* diamond cubic Si (Fd-3m), Al on Si's site next to interstitial Ni, charge -1, Cs symmetry: HSE06 at r2SCAN's lattice ⟨d(Al–Si)⟩ (defect Al, 2 neighbors, 64-site cell, 1 k-point) 2.393 Å